Computed values

rearranged form of bare β-Ga2O3(010), then modified (O replaced by 2 Cl: 2.9 per nm²), recoil ejection of Cl from the surface, kick along the outward normal to the Cl atom, which has 1 Cl-Ga bond to the surface and is outermost, 1.37 nm² cell at 0 K, one trajectory after a recoil of 5.041 eV; r2SCAN molecular dynamics; greatest force pulling the Cl back 2.67 eV/Å; rise of the Cl at the greatest force 0.78 Å; angle of its flight from the normal (as the Cl comes clear) 46 degrees; kinetic energy of its lateral motion (as the Cl comes clear) 0.32 eV; kinetic energy of the slab (as the Cl comes clear) 0.23 eV; largest displacement in the slab (as the Cl comes clear) 0.32 Å
Cl/Ge(100) at a coverage of 12.5 nm⁻² (substrate initially bare with p(2×2) buckled dimers), recoil ejection of Cl from the surface, kick along the outward normal to the Cl atom, which has 1 Cl-Ge bond to the surface and is outermost, 1.28 nm² cell at 0 K, one trajectory after a recoil of 4.793 eV; r2SCAN molecular dynamics; greatest force pulling the Cl back 2.20 eV/Å; rise of the Cl at the greatest force 0.78 Å; angle of its flight from the normal (as the Cl comes clear) 33 degrees; kinetic energy of its lateral motion (as the Cl comes clear) 0.28 eV; kinetic energy of the slab (as the Cl comes clear) 0.23 eV; largest displacement in the slab (as the Cl comes clear) 0.62 Å